Task: estimate the HSE06 result for Ti2VO4 (Cmmm) (temperature: 300) (remark: without scattering by spins).
Answer: maximum directional lattice thermal conductivity κ_lat at T = 300 K (BTE with HSE06 force constants) 26.82 W/(m·K), Tr(κL)/3 of the isotope-pure crystal at 300 K from the phonon Boltzmann equation with HSE06 22.77 W/(m·K), κph(300 K) along a from HSE06 Boltzmann transport calculations 17.83 W/(m·K), HSE06 phonon thermal conductivity in the b direction at 300 K from Boltzmann transport theory 26.82 W/(m·K) and lattice thermal cond. κ_latt ∥ c (T = 300 K, HSE06, Boltzmann eq.) 22.82 W/(m·K)

Task: estimate the HSE06 result for BaMn2O(PO4)2 (C2) (temperature: 300) (remark: without scattering by spins).
Answer: maximum directional lattice thermal conductivity κ_lat at T = 300 K (BTE with HSE06 force constants) 4.25 W/(m·K), Tr(κL)/3 of the isotope-pure crystal at 300 K from the phonon Boltzmann equation with HSE06 2.74 W/(m·K), κph(300 K) along a from HSE06 Boltzmann transport calculations 4.23 W/(m·K), HSE06 phonon thermal conductivity in the b direction at 300 K from Boltzmann transport theory 2.68 W/(m·K) and lattice thermal cond. κ_latt ∥ c (T = 300 K, HSE06, Boltzmann eq.) 1.37 W/(m·K)

Q: What does HSE06 give for Ni2Mn3O8 (R-3m) (temperature: 300) (remark: without scattering by spins)?
A: The maximum directional lattice thermal conductivity κ_lat at T = 300 K (BTE with HSE06 force constants) is 21.19 W/(m·K), the Tr(κL)/3 of the isotope-pure crystal at 300 K from the phonon Boltzmann equation with HSE06 is 16.97 W/(m·K), the κph(300 K) along a from HSE06 Boltzmann transport calculations is 21.19 W/(m·K), the HSE06 phonon thermal conductivity in the b direction at 300 K from Boltzmann transport theory is 21.19 W/(m·K) and the lattice thermal cond. κ_latt ∥ c (T = 300 K, HSE06, Boltzmann eq.) is 7.89 W/(m·K).

Q: What does HSE06 give for MgZnS2 (P-4m2) (temperature: 300)?
A: The maximum directional lattice thermal conductivity κ_lat at T = 300 K (BTE with HSE06 force constants) is 18.71 W/(m·K), the Tr(κL)/3 of the isotope-pure crystal at 300 K from the phonon Boltzmann equation with HSE06 is 18.40 W/(m·K), the relative weight of the four-phonon channel in the scattering of phonons that carry heat, from HSE06-based Boltzmann transport at 300 K is 9.3 %, the thermal-conductivity-weighted median phonon mean free path at 300 K from HSE06 BTE calculations is 90.8 nm, the κph(300 K) along a from HSE06 Boltzmann transport calculations is 18.71 W/(m·K) and the HSE06 phonon thermal conductivity in the b direction at 300 K from Boltzmann transport theory is 18.71 W/(m·K).

Q: What does HSE06 give for wolframite-type InTaO4?
A: The maximum directional lattice thermal conductivity κ_lat at T = 300 K (BTE with HSE06 force constants) is 15.38 W/(m·K).

Task: estimate the HSE06 result for AlSiO3 (P-31m) (temperature: 300).
Answer: maximum directional lattice thermal conductivity κ_lat at T = 300 K (BTE with HSE06 force constants) 66.21 W/(m·K), Tr(κL)/3 of the isotope-pure crystal at 300 K from the phonon Boltzmann equation with HSE06 59.55 W/(m·K), relative weight of the four-phonon channel in the scattering of phonons that carry heat, from HSE06-based Boltzmann transport at 300 K 1.8 %, thermal-conductivity-weighted median phonon mean free path at 300 K from HSE06 BTE calculations 134.6 nm, κph(300 K) along a from HSE06 Boltzmann transport calculations 66.21 W/(m·K) and HSE06 phonon thermal conductivity in the b direction at 300 K from Boltzmann transport theory 66.21 W/(m·K)

Q: What does HSE06 give for zinc-blende CdTe (F-43m) (temperature: 300)?
A: The maximum directional lattice thermal conductivity κ_lat at T = 300 K (BTE with HSE06 force constants) is 6.80 W/(m·K), the Tr(κL)/3 of the isotope-pure crystal at 300 K from the phonon Boltzmann equation with HSE06 is 6.93 W/(m·K), the relative weight of the four-phonon channel in the scattering of phonons that carry heat, from HSE06-based Boltzmann transport at 300 K is 23.9 %, the thermal-conductivity-weighted median phonon mean free path at 300 K from HSE06 BTE calculations is 178.6 nm, the κph(300 K) along a from HSE06 Boltzmann transport calculations is 6.80 W/(m·K) and the HSE06 phonon thermal conductivity in the b direction at 300 K from Boltzmann transport theory is 6.80 W/(m·K).
As measured, it has a thermal conductivity of 0.0628 W/(cm K) (zincblende, approximate).

Task: estimate the HSE06 result for Li3BiS3 (R-3).
Answer: maximum directional lattice thermal conductivity κ_lat at T = 300 K (BTE with HSE06 force constants) 1.76 W/(m·K)